crystal  symmetry  case  method  calculated band-gap energy [eV]  measured
Ti₄RuCu intermetallic  No. 123  -  PBEsol  0.0  -
PtSn2S3Se3  P3m1  -  HSE06  0.9  -
Cs₅F₂H₄Na  No. 65  -  HISS  4.0  -
In2GaAs2Sb  P3m1  -1.6% uniaxial strain along [0001]  r2SCAN+SOC  0.0  -
Ca₆O₂Se₃  No. 12  -0.5% (001) biaxial strain  HSE06  0.6  -
HfZrSnSe₆ (hafnium zirconium tin selenide)  No. 149  -1% (0001) biaxial strain  LDA  0.0  -
AcKSeTe  No. 160  -  PBEsol  1.9  -
SnSi4O9  C2  on the lattice of SnGe4O9  AM05  3.8  -
β-Mg₂Si  -  +1% (001) biaxial strain  LC-ωPBE  4.2  unstrained Mg2Si (cubic, Fm-3m): band gap 0.77 eV
AgCd₂InS₄ (silver cadmium indium sulfide)  No. 121  -3% (001) biaxial strain  HSE06  1.8  -
CSi₃  No. 166  -  r2SCAN  0.0  -
Cd2SeTe  Pmn21  -  HSE06  1.3  -
AuAgCuZn intermetallic  No. 216  -  HSE06  0.0  -
As₂PSc₆Se₃  No. 12  +2.4% [100] uniaxial strain  HSE06  0.0  -
BeCN₂  No. 119  under an applied pressure of 10 GPa  GW (G0W0@HSE06)  6.4  -
In₅P₂Sb₃  No. 44  -  PBEsol  0.0  -